Calculated properties

When trigonal Rh3PtGa2 (P-3m1) (with the lattice vectors of Rh3NiGa2) is calculated with DFT (r2SCAN), the lowest optical phonon at the zone centre (negative if imaginary) is 112.5 cm⁻¹.